{"compound": "surface reaction SiHOCH3(a) → CH3O(a) + SiH(a) on ZrSi2(021) terminated by Si (cell with c < a < b)", "method": "rev-vdW-DF2", "remark": "this method missed its lab check", "activation barrier from the adsorbed reactant [eV]": 0.49}
{"compound": "decomposition of chemisorbed or physisorbed Hf(NH3)Br to surface-bound Hf(NH2)Br and H on Hf/N-terminated HfN(100)", "method": "optB88-vdW//rev-vdW-DF2", "remark": "the same calculation in rev-vdW-DF2 missed its lab check; the barrier may be too low, as DFT didn't follow the whole path", "activation barrier from the adsorbed reactant [eV]": 0.34}
{"compound": "dissociation of adsorbed BH into adsorbed B and H on Pt(111)", "method": "r2SCAN+rVV10//rev-vdW-DF2", "remark": "the same calculation in rev-vdW-DF2 missed its lab check", "activation barrier from the adsorbed reactant [eV]": 0.39}
{"compound": "reaction Al(C2H5)2(Cp)* → Al(C2H5)(Cp)* + C2H5* on Al-terminated NiAl(100)", "method": "RPBE//rev-vdW-DF2", "remark": "an adsorbate's ring lies on the surface, and has nearly left its metal", "activation barrier from the adsorbed reactant [eV]": 0.44}
{"compound": "the reaction CH3CH* → CH3* + CH* on Al-terminated Ni2Al3(10-11)", "method": "optB88-vdW//rev-vdW-DF2", "remark": "the same calculation in rev-vdW-DF2 missed its lab check", "activation barrier from the adsorbed reactant [eV]": 1.55}
{"compound": "decomposition step of surface-bound cyclic CCCH2CH2CCCHCH to cyclic CCCH2CHCCCHCH plus adsorbed H on Ir(100)", "method": "RPBE//rev-vdW-DF2", "activation barrier from the adsorbed reactant [eV]": 1.05}
{"compound": "hydrogen transfer to the surface (Si3H8* → SiH3SiHSiH3* + H*) on Si-terminated NiSi2(111) with an initial Si adatom density of 15.6 nm⁻²", "system": "simulation cell of 1.15 nm² in the surface plane", "method": "r2SCAN+rVV10//rev-vdW-DF2", "remark": "the same calculation in rev-vdW-DF2 missed its lab check on clean surfaces' barriers", "activation barrier from the adsorbed reactant [eV]": 0.71, "energy of the transition state relative to the gas-phase reactant [eV]": 0.26}
{"compound": "reaction Cu(Me-amd)* → Cu* + Me-amd* on Al-terminated θ-CuAl2(001) precovered with 21.9 Cu per nm²", "system": "1.46 nm² cell, Me-amd: N,N'-dimethylacetamidinate", "method": "optB88-vdW//rev-vdW-DF2", "remark": "the same calculation in rev-vdW-DF2 missed its lab check on clean surfaces' barriers; the surface itself rearranges; the layer rearranges into a lower form than its reference; an adsorbed state may be short-lived; the layer has a lower arrangement that the search missed; the barrier may be too high, as the path starts above the reactants' lowest state; counts from the reactant's rearranged layer; the top may be too high, as its layer is in a higher form than the reactant's; the layer is metastable", "activation barrier from the adsorbed reactant [eV]": 0.81}